First-principles data

a Si dangling bond (backed by three Si) with P in place of the Si near the interface of HfSiO4 on Si(001) (0.7 Å into the Si from interface 1, the upper (001) face of Si against HfSiO4) was studied in HISS (remark: one site in one model; not checked against measurements), where its passivation reaction energy (negative if exothermic) exchanging atoms with black P and Si (Fermi level at mid-gap of Si) equals -1.46 eV.

a Si dangling bond (backed by two Si and one Ge) with P in place of the Si near the interface of SiO2 on Si0.5Ge0.5(001) strained to Si (0.8 angstroms inside the Si0.5Ge0.5 from interface 2) was studied in HISS (remark: one site in one model; not checked against measurements), where its passivation reaction energy (negative if exothermic) exchanging atoms with black P and Si (Fermi level at mid-gap of Si0.5Ge0.5) equals -1.28 eV.